DFT results

Compound & Method & Remark & log10(kf/s⁻¹) at 200 °C & log10(kf/s⁻¹) at 300 °C & log10(kf/s⁻¹) at 400 °C & log10 kb (s⁻¹ per site, unit coverages) at 300 °C \\
\hline
surface reaction Ru(C2H5)(CO)_ads → Ru(CO)_ads + C2H5_ads over Ru(10-11) & harmonic transition-state theory on rev-vdW-DF2 & this method missed its lab check on barriers & 10.6 & 10.9 & 11.2 & 9.4 \\
Mo(OH)* → Mo* + OH* on the Mo(321) surface & harmonic transition-state theory on r2SCAN+rVV10//rev-vdW-DF2 & the same calculation in rev-vdW-DF2 missed its lab check on barriers & 7.6 & 8.6 & 9.2 & 6.6 \\